reaction Al(CH3)3* → Al(CH3)2* + CH3* on Al-terminated RuAl(100) precovered with 6.5 CH3 per nm², surface cell area 1.07 nm² by harmonic transition-state theory on RPBE//rev-vdW-DF2 (remark: the layer rearranges into a higher form than its reference, and a lower one may exist; only an estimate, as no saddle converged; may be too fast, as any rise to the separated fragments isn't counted) → log10 of the reactive sticking coefficient at 300 °C, neglecting site blocking by the layer -31.2
the reaction SiBr2I2* → SiBrI2* + Br* on Si-terminated C49-TiSi2(021) (axes a < c < b) by harmonic transition-state theory on RPBE//rev-vdW-DF2 (remark: the path may rise further; only an estimate, as no saddle converged) → log10 of the reactive sticking probability at 300 °C -9.7
splitting of surface-bound Mo(N(CH₃)₂)4 into the adsorbates Mo(CH₃NCH₂)(N(CH₃)₂)3 and H on the (110) face of molybdenum carrying 11.4 preadsorbed oxygen atoms per nm², surface cell area 1.75 nm² by harmonic transition-state theory on optB88-vdW//rev-vdW-DF2 (remark: the same calculation in rev-vdW-DF2 missed its lab check on clean surfaces' barriers; the layer has a lower arrangement that the search missed; any barrier to entering the layer is left out; may be too fast, as any rise to the separated fragments isn't counted) → log10 of the reactive sticking coefficient at 300 °C, neglecting site blocking by the layer 0.0
the reaction Si3H8* → SiH3SiH2* + SiH3* on Si-terminated CoSi2(111) by harmonic transition-state theory on r²SCAN+rVV10//rev-vdW-DF2 (remark: the same calculation in rev-vdW-DF2 missed its lab check on barriers) → log10 of the reactive sticking probability at 300 °C -6.9
dissociation of adsorbed C₂H₂ into 2 adsorbed CH on Ir(111) at a Si precoverage of 16.5 nm⁻², surface cell area 1.03 nm² by harmonic transition-state theory on rev-vdW-DF2 (remark: this method missed its lab check on clean surfaces' barriers; the layer has a lower arrangement that the search missed; the surface itself rearranges; the layer is metastable) → log10 of the reactive sticking probability at 300 °C 0.0
reaction AlCl* → Al* + Cl* on Al/Ni-terminated NiAl(110) precovered with 10.7 O per nm², surface cell area 0.94 nm² by harmonic transition-state theory on rev-vdW-DF2 (remark: this method missed its lab check on clean surfaces' barriers; the surface itself rearranges; any barrier to entering the layer is left out; only an estimate, as no saddle converged) → log10 of the reactive sticking coefficient at 300 °C, neglecting site blocking by the layer 0.0
surface reaction SiH₃Cl(ad) → SiH₃(ad) + Cl(ad) on the Si termination of tetragonal MoSi₂(112) in the presence of preadsorbed Si (16.9 atoms per nm²), surface cell area 1.24 nm² by harmonic transition-state theory on r²SCAN+rVV10//rev-vdW-DF2 (remark: the same calculation in rev-vdW-DF2 missed its lab check on clean surfaces' barriers; the layer has a lower arrangement that the search missed; the surface itself rearranges; counts from the reactant's rearranged layer) → log10 of the reactive sticking probability at 300 °C -5.5
reaction Al(acac)Cl2* → Al(acac)Cl* + Cl* on Al-terminated θ-CuAl2(001), acac: acetylacetonate by harmonic transition-state theory on r²SCAN+rVV10//rev-vdW-DF2 (remark: the same calculation in rev-vdW-DF2 missed its lab check on barriers) → log10 of the reactive sticking probability at 300 °C 0.0
HCOOH* → HCOO* + H* on Rh(111) already carrying 9.9 × 10¹⁴ CO/cm², surface cell area 1.01 nm² by harmonic transition-state theory on optB88-vdW//rev-vdW-DF2 (remark: the same calculation in rev-vdW-DF2 missed its lab check on clean surfaces' barriers; the barrier may be too high, as the path starts above the reactants' lowest state; any barrier to entering the layer is left out) → log10 of the reactive sticking coefficient at 300 °C, neglecting site blocking by the layer -3.0
reaction Ru(dmbd)(CO)3* → Ru(CH3C(CH)C(CH2)CH3)(CO)3* + H* on Ru(0001) precovered with 7.5 H per nm², 1.59 nm² cell, dmbd: 2,3-dimethylbutadiene by harmonic transition-state theory on rev-vdW-DF2 (remark: this method missed its lab check on clean surfaces' barriers; DFT didn't follow the whole path; may be too fast, as any rise to the separated fragments isn't counted) → log10 of the reactive sticking coefficient at 300 °C, neglecting site blocking by the layer 0.0
the reaction SiH3F* → SiH2F* + H* on Si/Ti-terminated Ti5Si3(0001) by harmonic transition-state theory on optB88-vdW//rev-vdW-DF2 (remark: the same calculation in rev-vdW-DF2 missed its lab check on barriers; the saddle has no imaginary mode on a rigid slab; the program warned about an electronic state; the barrier may be too low, as DFT didn't follow the whole path; it probably has a faster way to split; the saddle is mainly another motion than the bond's breaking) → log10 of the reactive sticking probability at 300 °C 0.0
*SiI₃N(CH₃)₂ → *SiI₂N(CH₃)₂ + *I on TaSi₂(10-12) (Si-terminated) by harmonic transition-state theory on RPBE//rev-vdW-DF2 → log10 of the reactive sticking probability at 300 °C -14.9